| formula | space group | case | method | tensile surface stress averaged over directions [N/m] |
|---|---|---|---|---|
| Pd5ZnSe | P4/mmm | (101) surface, ending in half a plane of Pd over Pd and Pd | r²SCAN | 0.8 |